{"formula": "Ca4YSe5(110) slab", "sg": "No. 139", "case": "11.6 Å thick film", "xc": "r2SCAN+D3(BJ)", "remark": "doubtful: it includes the strain energy of another functional's geometry", "surface energy [J/m²]": 0.63}
{"formula": "Sc3PtNi2", "sg": "P4/mmm", "xc": "MACE-MPA-0 (machine-learned potential)", "elastic constant C44 [GPa]": 44.11, "Poisson's ratio (Hill average)": 0.331, "longitudinal speed of sound in a polycrystal [km/s]": 4.833, "transverse speed of sound in a polycrystal [km/s]": 2.431, "elastic Debye temperature [K]": 318.0}
{"formula": "Ca3Mg2Cu2P4", "sg": "No. 164", "case": "neutral Ca vacancy (V_Ca) (9-fold site), 33 atoms/cell", "xc": "HSE06", "calculated widest gap near the Fermi level [eV]": 0.924, "calculated gap between filled and empty levels [eV]": 0.000}
{"formula": "Li2BaAsP", "sg": "Fmm2", "xc": "PET-OMAD-S (machine-learned potential)", "bulk modulus [GPa]": 45}
{"formula": "YNiGa2", "sg": "No. 63", "xc": "r2SCAN", "density of states within about 0.4 eV of the Fermi level [states/eV per atom]": 0.389, "shear modulus (Hill average) [GPa]": 55.29, "Young's modulus (Hill average) [GPa]": 140.1, "Poisson's ratio (Hill average)": 0.266, "longitudinal speed of sound in a polycrystal [km/s]": 4.998, "transverse speed of sound in a polycrystal [km/s]": 2.820}
{"formula": "Nb2CN(11-20) slab", "sg": "No. 156", "case": "6.2 Å thick film", "xc": "PBEsol", "surface energy [J/m²]": 2.83}
{"formula": "WMoS2Te2", "sg": "No. 6", "case": "2D slab, 3 monolayers", "xc": "HSE06", "remark": "doubtful", "calculated smallest direct gap [eV]": 0.437}
{"formula": "RuRhCoAl3", "sg": "No. 156", "xc": "PBEsol", "remark": "without LO-TO splitting", "highest zone-center phonon [cm⁻¹]": 362}